Computed values

| Compound | Case | Method | Remark | log10(A / s⁻¹) for the reaction from the adsorbed state at 250 °C | Decadic logarithm of the rate coefficient in s⁻¹ for reaction out of the adsorbed state at 250 °C |
|---|---|---|---|---|---|
| amorphous HfO2 surface with an OH density of 6.7 nm⁻² | reaction O-[C3H9Si]* + GaMe3 → O-GaMe2* + [C3H9Si]Me (GaMe3 = trimethylgallium) at a full inhibitor layer of (dimethylamino)trimethylsilane (bound by SiMe3(NMe2) + H* → SiC3H9* + C2H7N; 2.5 per nm²), 1.19 nm² cell, gas at 10 Pa | transition-state theory on r2SCAN+rVV10 | not checked against measurements; one patch of a glass that a learned potential made; with estimated vibrations | 13.1 | -11.1 |